Computed values

At the PET-MAD-S 1.6 (machine-learned potential) level, HfAlC$_{2}$ (hafnium aluminum carbide) (#123) (-1.2% uniaxial deformation along [001]) (remark: without LO-TO splitting) shows a highest-frequency Γ mode without LO–TO splitting of 747 cm^-1. At the MACE-MPA-0 (machine-learned potential) level, Ba$_{3}$Hg$_{2}$Cd$_{2}$As$_{4}$ (barium mercury cadmium arsenide) (#164) (remark: without LO-TO splitting) shows a highest-frequency Γ mode without LO–TO splitting of 150 cm^-1.